Calculated properties

According to PBE0-D3(BJ)/SMD//B3LYP-D4, the aqueous cleavage of the B-N bond of B(OH)2-NHBH2 (a cluster model of boron nitride) by HF (3 further explicit waters, etchant at 1 mol/L, associative path) (remark: this method missed its lab check; in ωB97M-V/SMD it lies below a neighboring minimum, so is no barrier from that side) has a free energy at 25 °C of the third activated complex (cleavage of the B-N bond) with the separated reactants taken as zero of 46.0 kJ mol⁻¹.